Task: estimate the rev-vdW-DF2 result for Ag<sub>2</sub>In (P6<sub>3</sub>/mmc).
Answer: volume 19.1 A^3/atom